DFT results

r2SCAN run on Ag7NiAl8Te15I (P1, no. 1) finished: E_f = -0.38 eV/atom
r2SCAN run on scandium germanide Sc9Ge11 (Pmmn, no. 59) finished: E_f = -0.78 eV/atom
r2SCAN run on Hg3Ga2Sn6I14Br2Cl8 (P-1, no. 2) finished: E_f = -0.73 eV/atom
r2SCAN+rVV10 run on Pd-Zn-Pb compound Pd2ZnPb2 (Cmce, no. 64) finished: E_f = -0.27 eV/atom
HSE06 run on Be3Ga4Si3B2N12 (Pc, no. 7) finished: E_f = -0.96 eV/atom
HSE06 run on NaY15In15AsO48 (P1, no. 1) finished: E_f = -2.54 eV/atom
r2SCAN run on Rb6BaCa4Zr3O14 (C2, no. 5) finished: E_f = -2.80 eV/atom
r2SCAN run on Cd2SbBr2 (P21/c, no. 14) finished: E_f = -0.65 eV/atom
r2SCAN run on Li3PO4 (I-42m, no. 121) finished: E_f = -2.57 eV/atom; vs experimental value: Li3PO4 (phase not stated): formation enthalpy = -2095.8 kJ/mol (298.15 K)
r2SCAN run on Bi6Al5IrTe6O36 (P321, no. 150) finished: E_f = -1.73 eV/atom
r2SCAN+rVV10 run on B3C2N5 (P3m1, no. 156) finished: E_f = -0.51 eV/atom
r2SCAN run on rubidium tantalum antimonide RbTaSb2 (C2/c, no. 15) finished: E_f = -0.05 eV/atom
r2SCAN+rVV10 run on barium lanthanum telluride BaLa2Te4 (I-42d, no. 122) finished: E_f = -1.96 eV/atom
r2SCAN run on BaPtAl3 (I4mm) finished: E_f = -0.65 eV/atom
HSE06 run on BeCdGe2As4 (I-4, no. 82) finished: E_f = -0.15 eV/atom
r2SCAN run on LiSr3AlAs2Se2 (P2/m, no. 10) finished: E_f = -1.63 eV/atom
r2SCANh run on lanthanum copper gallium oxide La6Cu7GaO14 (R-3, no. 148) finished: E_f = -2.33 eV/atom
r2SCAN+U run on lanthanum actinium titanium oxide La3AcTi4O14 (R-3m, no. 166) finished: E_f = -3.59 eV/atom
r2SCAN+rVV10 run on lead cadmium beryllium telluride PbCd9Be10Te20 (I-4, no. 82) finished: E_f = -0.44 eV/atom
r2SCAN run on hafnium molybdenum silicide Hf2MoSi2 (P4/mbm, no. 127) finished: E_f = -0.81 eV/atom
r2SCAN run on Nd2Co2Al (P4/mbm) finished: E_f = -0.09 eV/atom
r2SCAN run on Ni3Ir2Zn4GeSb (P3m1, no. 156) finished: E_f = -0.22 eV/atom
r2SCAN run on U2Tc3Si5 (P4/mnc) finished: E_f = -0.60 eV/atom
r2SCAN+U run on VBO4 (P3121) finished: E_f = -2.43 eV/atom